DFT results

With r²SCAN, we obtain for Cu2CeCaGe2 (P-3m1, no. 164) a Cu–Ge nearest-neighbor distance of 2.45 Å, a Ce–Ge nearest-neighbor distance of 3.06 Å and a Ca–Cu nearest-neighbor distance of 3.13 Å.

Calculations on C28H34CoN4O12 (P-1, no. 2) with r2SCAN+rVV10 yield a H–O nearest-neighbor distance of 0.97 Å, a N–H nearest-neighbor distance of 1.01 Å, a H–C nearest-neighbor distance of 1.08 Å, a C–O nearest-neighbor distance of 1.24 Å, a N–C nearest-neighbor distance of 1.33 Å and a shortest C–C bond length of 1.38 Å.